[transition-state theory on rev-vdW-DF2//r2SCAN+rVV10] clean TiN(100), reaction [C2H3O2]* + Ru(EtCp)(dmpd) → dmpd* + [C2H3O2]Ru(EtCp)* (Ru(EtCp)(dmpd) = (2,4-dimethylpentadienyl)(ethylcyclopentadienyl)ruthenium) at a full inhibitor layer of acetic acid (bound by AcOH → C2H3O2* + ½ H2; 5.6 per nm²), in-plane cell area 1.78 nm², pressure of the gas 10 Pa (remark: not checked against measurements; from a constrained structure, not a true saddle; with estimated vibrations): lg of the reactive collision probability at the surface at 250 °C = -57.7
[transition-state theory on optB88-vdW//r2SCAN+rVV10] clean Mo(110), reaction C6H17N2Si* + H2O → SiMe2(NMe2)2 + OH* at a full inhibitor layer of bis(dimethylamino)dimethylsilane (bound by SiMe2(NMe2)2 → SiC6H17N2* + ½ H2; 2.0 per nm²), in-plane cell area 1.54 nm², pressure of the gas 10 Pa (remark: r2SCAN+rVV10 missed its lab check on layers' densities and losses): lg of the reactive collision probability at the surface at 250 °C = -6.7